loss of one H atom from adsorbed CHC to the Pt(111) surface, leaving C2* and H* / optB88-vdW//rev-vdW-DF2 (remark: the same calculation in rev-vdW-DF2 missed its lab check) / forward activation barrier from the adsorbed reactant 1.62 eV
AlI adsorbed on the Al/Co-terminated CoAl(110) surface / r²SCAN+rVV10//rev-vdW-DF2 (remark: the same calculation in rev-vdW-DF2 missed its lab check; the slab's lower magnetic state isn't used) / binding energy to the surface (negative if bound) -3.61 eV / E_f [reference phases: Al(s), HI(g), H2(g)] -2.75 eV
rupture of the Si–N linkage of Si(NHSiH3)2(OH)-NHSiH3, a molecular model of silicon nitride, by HF together with H3PO4 in aqueous medium, with 3 extra water molecules treated explicitly, 1 mol L⁻¹ preassembled etchant, via an associative pathway / LC-ωPBE-D3(BJ)/SMD//B3LYP-D4 (remark: this method missed its lab check) / Gibbs free energy of the product complex relative to the separated reactants at 25 °C -34.2 kJ mol⁻¹
tetragonal (P42/nmc) HfO2 with Si on 12.5% of the cation sites, with the dopants filling adjacent cation planes in turn, normal to the polar phase's a axis, stress-free, Hf28Si4O64 cell / r²SCAN+rVV10 (remark: this method missed its lab check; the tetragonal cell is distorted, and is tetragonal only on average) / mean static dielectric constant at fixed strain 25.7 / lowest principal static dielectric constant at constant strain 17.3 / intermediate principal low-frequency dielectric constant at constant strain, ionic plus electronic 29.4 / ε_max^S (static, largest principal value) 30.3
H-decorated In vacancy near the interface of amorphous Al2O3 on amorphous In3GaZn2O8, at a depth of 2.3 Å in amorphous In3GaZn2O8 from interface 1 / DFT-HSE06 (remark: one site in one model; the glass itself may hold the carrier; the defect moves or rebonds away from this site; includes a wider rearrangement of the stack; this method missed its lab check) / ε(0/-2) − E_VBM, a-In3GaZn2O8 1.68 eV
H loss from cyclo[CH2CH2CH2CH2CH2CH2]* to the surface, giving cyclo[CH2CH2CH2CH2CH2CH]* + H*, on W(110) / RPBE//rev-vdW-DF2 (remark: the reactant is unbound in this method, so this means little) / forward activation barrier from the adsorbed reactant 0.92 eV
the reaction CHCHCHCCHO* → CHCHCHCCO* + H* on Cu(111) / RPBE//rev-vdW-DF2 / forward activation barrier from the adsorbed reactant 0.89 eV
antipolar orthorhombic Pbca ZrO2, film constrained in plane to the (001) net of the polar phase, biaxially strained by +1%, in its own energetically favored orientation / DFT-PBEsol (remark: not checked against measurements) / energy relative to the polar orthorhombic Pca2_1 film -13.4 meV per formula unit